Simulation summary

r2SCAN+rVV10 gives K4FeSb3S8 (P-1) a G of 8 GPa and an E-modulus of 21 GPa.